| formula | symmetry | case | theory | result | experimental value |
|---|---|---|---|---|---|
| cubic InMo3 | Fm-3m, cubic | - | WC | density of states within about 0.2 eV of the Fermi level 0.808 states/eV per atom; mean Fermi velocity 3.820 10⁵ m/s | - |
| monoclinic Sc2TaNbO8 | P2, monoclinic | -1.2% uniaxial strain along [100] | MACE-MPA-0 (machine-learned potential) | energy relative to the unstrained cell 0.810 meV/atom; uniaxial stress, positive in tension -1.790 GPa | - |
| hexagonal Ca3Ag3P2As | P-6, hexagonal | -2% uniaxial strain along [1-100] | PET-OMat-S (machine-learned potential) | volume 21 Å³ per atom | - |
| orthorhombic Fe2CoPt | Amm2, orthorhombic | +3% uniaxial strain along [001] | MACE-MPA-0 (machine-learned potential) | volume 13 Å³ per atom | - |
| tetragonal Ca2BiTaO6 | I4/m, tetragonal | at 8 GPa | LDA | electron effective mass 0.71 electron masses | - |
| rhombohedral InGaAs2 | R-3m, rhombohedral | on the lattice of InGaTe2 | LDA | calculated band gap 0.0 eV | unstrained Ga0.5In0.5As (alloy, F-43m): band gap = 0.75 eV |
| Pd3Co5Si8 | Cm | - | PBE | lattice constant a 11.93 Å; lattice constant b 6.554 Å; lattice constant c 5.314 Å; density 6.702 g/cm³; mean distance to the nearest neighbour 2.300 Å; β of the conventional cell 90.66 ° | - |
| trigonal GeSi3C3Sn | P3m1, trigonal | +1.6% uniaxial strain along [11-20] | LDA | density of states within about 0.2 eV of the Fermi level 0.123 states/eV per atom | - |
| PbI2 | - | 2D sheet | r2SCAN | electron affinity 3.8 eV | - |
| orthorhombic MnFe2 | Fmmm, orthorhombic | - | MEAM (force field) | bulk modulus 162 GPa | - |
| NaCl-type InSe | - | - | SCAN | calculated band gap 0.0 eV | InSe (γ (InSe-I)): band gap = 1.27 eV (298 K) |
| cinnabar HgTe | - | +1% biaxial strain in the (0001) plane | r2SCAN | hole mass (harmonic mean over directions) 0.737 m_e; energy relative to the unstrained cell 0.431 meV/atom; mean in-plane stress, positive in tension 0.203 GPa | unstrained HgTe (F-43m): hole mass = 0.4 m_e (weighted average) |